- orthorhombic TiWCo5IrAl4 (Pmmm, no. 47): DFT-r2SCAN (remark: doubtful: it includes the strain energy of another functional's geometry) E_form -0.43 eV per atom
- Ca5Pb4Al (P4/mmm), at 0.5 GPa: DFT (LDA) volume per atom 26.4 Å³ per atom
- tetragonal Li2BeSnSe4 (I-4, no. 82): SG4 directional harmonic mean hole mass ⟨1/mh*⟩⁻¹ 0.507 m_0
- rhombohedral Hf3ZrC2 (R-3m, no. 166): DFT-r2SCAN length of lattice vector a 6.586 Å, c 15.82 Å, density 10.91 g/cm^3, average nearest-neighbour interatomic distance 2.266 Å
- tetragonal Ni6SiGe (P4/mmm, no. 123), P4/mmm ordering, 67% unlike pairs: PET-OMAD-S (machine-learned potential) energy per atom referenced to the Fm-3m atomic arrangement -3.261 meV/atom
- trigonal InGa3NSb3 (P3m1, no. 156): rSCAN mean density of states in a window of roughly ±0.2 eV centred on EF 0.201 states/eV per atom
- post-perovskite MgGeO3, biaxially strained by +1% in the (100) plane: DFT-PBEsol threshold energy for strong absorption (10 per micrometer) 4.312 eV, power reflection coefficient at 589 nm 12.43 %, real refractive index (589 nm) 2.089, imaginary part of the refractive index at 589 nm 0.000, real refractive index (193 nm) 2.345, imaginary part of the refractive index at 193 nm 0.430 [experiment: unstrained MgGeO3 (phase not stated): refractive index = 1.759 (at 589 nm, greatest principal value)]
- orthorhombic RuCoNi2 (Imm2, no. 44): PBEsol+DMFT largest persistent d-electron local moment in the paramagnet 0.783 μB, maximum instantaneous local moment of a d shell 1.625 μB, mass enhancement m*/m 1.980